Crystal & Symmetry & Theory & Remark & Energy of mixing ΔE$_{mix}$ (reference states: ZrHg and PdHg, both in space group P4/mmm) [meV/atom] \\
\hline
Hg$_{4}$PdZr$_{3}$ & I4/mmm & r²SCAN & doubtful: the cell and its end members may not have kept one structure & 48.68 \\